Computed values

At the rev-vdW-DF2 level, orthorhombic NaCu2S2 (#58) shows a total magnetic moment per atom of 0.00 μB per atom.